{"formula": "cubic Rh (rhodium)", "sg": "Fm-3m, cubic", "case": "Ti_Rh-H_i pair, supercell of 108 sites, pair distance 2.07 Å, 4 shared host neighbours, H with 5 neighbouring Rh", "xc": "r²SCAN", "shortest H-Rh distance [Å]": 1.86}